Computed values

| Formula | Symmetry | Method | Remark | Energy of mixing from CuInS2 and CuFeS2 in the P-4m2 structure [meV/atom] |
|---|---|---|---|---|
| Cu3InFe2S6 | C2 | LDA | not the ground state; doubtful: it includes the strain energy of another functional's geometry | 64.28 |